Simulation summary

Within LAK + Landauer transport, the bcc Mo Σ13(431)[-111] symmetric tilt GB with C solute (interstitial, 3.95 solute atoms/nm²) (remark: the same calculation in r2SCAN missed its lab check on pure metals' clean boundaries; the solute changed the boundary's structure; may not be converged) is found to have a solute-induced increase in specific grain boundary resistance of 0.049 fΩ m², a specific resistance of 0.911 fΩ m², a mean electron reflectance of 50.9 % and a ballistic Landauer conductance per unit area of 0.5585 ×10¹⁵ S/m².

Within PBEsol + Landauer transport, Ag at the Σ3 (111)[1-10] symmetric tilt grain boundary (coherent twin) in fcc Cu (substituting for Cu, 1.51 solute atoms per nm²) (remark: the same calculation in r2SCAN missed its lab check on pure metals' clean boundaries; the solute hardly binds there; the solute's site lies off the boundary plane; may not be converged) is found to have a solute-induced increase in specific grain boundary resistance of 0.016 fΩ m², a specific resistance of 0.0427 fΩ m², a mean electron reflectance of 4.54 % and a ballistic Landauer conductance per unit area of 1.064 ×10¹⁵ S/m².

Within r2SCAN + Landauer transport, O in the asymmetric (10 -9 -1 7)/(5 -11 6 7) boundary of a 22°-misoriented hcp Ru bicrystal (energetically lowest configuration sampled, 1.69 solute atoms per square nanometre) (remark: this method missed its lab check on pure metals' clean boundaries; the solute changed the boundary's structure) is found to have a solute-induced increase in specific grain boundary resistance of 0.061 fΩ m², a specific resistance of 0.724 fΩ m², a 1 − T̄ for electrons incident from the (10 -9 -1 7) grain (T̄ = mean transmission probability) of 52.9 %, a 1 − T̄ for electrons incident from the (5 -11 6 7) grain (T̄ = mean transmission probability) of 54.0 % and a ballistic Landauer conductance per unit area of 0.7392 ×10¹⁵ S/m².